Calculations on Ba4SrAu2S8 (space group I4/mmm) with DFT (PBEsol) yield a shear modulus (VRH average) of 22.55 GPa, an aggregate Young's modulus Y (VRH) of 58.80 GPa, a C11 of 76.74 GPa, a C12 of 53.13 GPa, a C13 of 25.11 GPa and a C33 of 90.99 GPa.

Calculations on AgBaSi2P3 (space group P21/m) with MACE-MPA-0 (machine-learned potential) yield a shear modulus (VRH average) of 15.14 GPa, an aggregate Young's modulus Y (VRH) of 39.73 GPa, a Hill-averaged Poisson ratio of 0.312, a longitudinal sound velocity v_l (polycrystalline) of 3.730 km/s, a polycrystalline shear wave velocity of 1.951 km/s and a Debye temperature from elastic constants of 226.8 K.

Calculations on potassium tetrachloropalladate(II) (K2PdCl4) (space group P4/mmm) with DFT (PBEsol) yield a shear modulus (VRH average) of 8.27 GPa, an aggregate Young's modulus Y (VRH) of 20.76 GPa, a C11 of 30.00 GPa, a C12 of 5.52 GPa and a C13 of 7.94 GPa.

With MACE-MPA-0 (machine-learned potential), we obtain for the V-Ru compound VRu3 (space group Pm-3m) a shear modulus (VRH average) of 112.5 GPa, an aggregate Young's modulus Y (VRH) of 295.4 GPa, a C11 of 361.8 GPa, a C12 of 212.8 GPa, a C44 of 148.4 GPa and a Hill-averaged Poisson ratio of 0.312.

With PET-OMat-S (machine-learned potential), we obtain for CuTa2Sb3 (copper tantalum antimonide) (space group P-4m2) a shear modulus (VRH average) of 71.39 GPa, an aggregate Young's modulus Y (VRH) of 179.5 GPa, a C11 of 170.7 GPa, a C12 of 97.77 GPa, a C13 of 81.84 GPa and a C33 of 255.1 GPa.

With PET-OMat-S (machine-learned potential), we obtain for Be2ZnCdSe4 (beryllium zinc cadmium selenide) (space group Pm) a shear modulus (VRH average) of 30.61 GPa, an aggregate Young's modulus Y (VRH) of 78.18 GPa, a highest zone-center phonon frequency of the computed cell of 511.1 cm⁻¹, a mixing enthalpy with respect to Pmn21 BeZnSe2 and Pmn21 BeCdSe2 of 5.945 meV per atom, a Hill-averaged Poisson ratio of 0.277 and a longitudinal sound velocity v_l (polycrystalline) of 4.487 km/s.

Calculations on Zr3SeS (space group Cmcm) with rVV10 yield a shear modulus (VRH average) of 47.77 GPa, an aggregate Young's modulus Y (VRH) of 116.7 GPa, a highest zone-center phonon frequency of the computed cell of 281.3 cm⁻¹, a mixing enthalpy with respect to I4/mmm Zr3Se2 and I4/mmm Zr3S2 of 14.73 meV per atom, a Hill-averaged Poisson ratio of 0.221 and a longitudinal sound velocity v_l (polycrystalline) of 4.723 km/s.

Calculations on the Ti-Rh-Ni compound TiRh2Ni (space group P4/mmm) with SevenNet-l3i5 (machine-learned potential) yield a shear modulus (VRH average) of 67.60 GPa, an aggregate Young's modulus Y (VRH) of 183.2 GPa, a C11 of 285.6 GPa, a C12 of 147.7 GPa, a C13 of 188.9 GPa and a C33 of 275.9 GPa.

With MACE-MPA-0 (machine-learned potential), we obtain for Ga4Zn2InMgBa2 (space group C222) a shear modulus (VRH average) of 25.55 GPa, an aggregate Young's modulus Y (VRH) of 63.22 GPa, a highest zone-center phonon frequency of the computed cell of 220.6 cm⁻¹, a mixing enthalpy with respect to I-4m2 BaMgZnGa2 and I-4m2 BaInZnGa2 of -5.401 meV per atom, a Hill-averaged Poisson ratio of 0.237 and a longitudinal sound velocity v_l (polycrystalline) of 3.640 km/s.

With SevenNet-0 (machine-learned potential), we obtain for TiVNb2O8 (titanium vanadium niobium oxide) (space group Immm) a shear modulus (VRH average) of 57.43 GPa, an aggregate Young's modulus Y (VRH) of 153.6 GPa, a highest zone-center phonon frequency of the computed cell of 643.4 cm⁻¹, a Hill-averaged Poisson ratio of 0.337, a longitudinal sound velocity v_l (polycrystalline) of 6.912 km/s and a polycrystalline shear wave velocity of 3.425 km/s.

With PET-OMAD-S (machine-learned potential), we obtain for TlInBr3 (thallium indium bromide) (space group R3) a shear modulus (VRH average) of 5.25 GPa, an aggregate Young's modulus Y (VRH) of 14.35 GPa, a C11 of 27.86 GPa, a C12 of 17.75 GPa, a C13 of 15.75 GPa and a C33 of 16.99 GPa.

Calculations on NaPbH (space group P21/m) with DFT (PBEsol) yield a shear modulus (VRH average) of 7.96 GPa, an aggregate Young's modulus Y (VRH) of 20.63 GPa, a Hill-averaged Poisson ratio of 0.295, a longitudinal sound velocity v_l (polycrystalline) of 2.168 km/s, a polycrystalline shear wave velocity of 1.168 km/s and a Debye temperature from elastic constants of 138.7 K.

Calculations on Au2Rb3CsHCl (space group Pm) with PET-OMat-S (machine-learned potential) yield a shear modulus (VRH average) of 5.43 GPa, an aggregate Young's modulus Y (VRH) of 13.78 GPa, a highest zone-center phonon frequency of the computed cell of 461.9 cm⁻¹, a mixing enthalpy with respect to P2/m Cs4Au2HCl and P2/m Rb4Au2HCl of 0.961 meV per atom, a Hill-averaged Poisson ratio of 0.268 and a longitudinal sound velocity v_l (polycrystalline) of 2.019 km/s.

Calculations on Na2CdBr4 (sodium cadmium bromide) (space group Cmmm) with PBEsol+D3(BJ) yield a shear modulus (VRH average) of 11.12 GPa, an aggregate Young's modulus Y (VRH) of 27.80 GPa, a Hill-averaged Poisson ratio of 0.250, a longitudinal sound velocity v_l (polycrystalline) of 2.808 km/s and a polycrystalline shear wave velocity of 1.622 km/s.

Calculations on NaScBi2O6 (sodium scandium bismuth oxide) (space group R3) with MACE-MPA-0 (machine-learned potential) yield a shear modulus (VRH average) of 42.99 GPa, an aggregate Young's modulus Y (VRH) of 112.0 GPa, a C11 of 175.4 GPa, a C12 of 85.79 GPa, a C13 of 59.99 GPa and a C33 of 117.5 GPa.

Calculations on Ca2AuZn3 (space group Cm) with PET-OMat-S (machine-learned potential) yield a shear modulus (VRH average) of 20.03 GPa, an aggregate Young's modulus Y (VRH) of 52.41 GPa, a Hill-averaged Poisson ratio of 0.308, a longitudinal sound velocity v_l (polycrystalline) of 3.455 km/s, a polycrystalline shear wave velocity of 1.819 km/s and a Debye temperature from elastic constants of 217.3 K.

With MACE-MPA-0 (machine-learned potential), we obtain for Rb4HICl2 (space group Cmmm) a shear modulus (VRH average) of 7.37 GPa, an aggregate Young's modulus Y (VRH) of 18.91 GPa, a highest zone-center phonon frequency of the computed cell of 536.3 cm⁻¹, a Hill-averaged Poisson ratio of 0.283, a longitudinal sound velocity v_l (polycrystalline) of 2.845 km/s and a polycrystalline shear wave velocity of 1.565 km/s.

With BEEF-vdW, we obtain for InTlCuAgTe4 (space group I-4) a shear modulus (VRH average) of 12.50 GPa, an aggregate Young's modulus Y (VRH) of 33.27 GPa, a C11 of 43.29 GPa, a C12 of 27.27 GPa, a C13 of 27.84 GPa and a C33 of 41.88 GPa.

Calculations on Zn2Hg2SeTe3 (space group P-4m2) with DFT (PBEsol) yield a shear modulus (VRH average) of 17.84 GPa, an aggregate Young's modulus Y (VRH) of 47.68 GPa, a C11 of 75.77 GPa, a C12 of 28.89 GPa, a C13 of 41.13 GPa and a C33 of 62.27 GPa.

With PET-OMAD-S (machine-learned potential), we obtain for SnSi5C6 (space group P3m1) a shear modulus (VRH average) of 146.8 GPa, an aggregate Young's modulus Y (VRH) of 352.2 GPa, a C11 of 409.8 GPa, a C12 of 106.1 GPa, a C13 of 61.80 GPa and a C33 of 480.4 GPa.

With PET-OMat-S (machine-learned potential), we obtain for Zn2GeSiAs4 (space group I-42m) a shear modulus (VRH average) of 38.48 GPa, an aggregate Young's modulus Y (VRH) of 95.66 GPa, a C11 of 97.05 GPa, a C12 of 43.56 GPa, a C13 of 44.67 GPa and a C33 of 98.52 GPa.

With MACE-MPA-0 (machine-learned potential), we obtain for Ti3Zr3Ge2As (space group P-62m) a shear modulus (VRH average) of 84.91 GPa, an aggregate Young's modulus Y (VRH) of 213.6 GPa, a C11 of 253.3 GPa, a C12 of 95.17 GPa, a C13 of 104.7 GPa and a C33 of 211.0 GPa.

Calculations on YLiSSe (space group R3m) with PET-OMAD-S+D3(BJ) (machine-learned potential) yield a shear modulus (VRH average) of 34.25 GPa, an aggregate Young's modulus Y (VRH) of 84.61 GPa, a C11 of 113.4 GPa, a C12 of 29.68 GPa, a C13 of 29.38 GPa and a C33 of 81.28 GPa.

Calculations on the Sc-Zr-Zn compound ScZr2Zn (space group I-4m2) with PET-OMAD-S (machine-learned potential) (remark: doubtful: the cell is unstable against strain in DFT) yield a shear modulus (VRH average) of 38.01 GPa, an aggregate Young's modulus Y (VRH) of 98.04 GPa, a C11 of 107.7 GPa, a C12 of 77.46 GPa, a C13 of 49.30 GPa and a C33 of 132.2 GPa.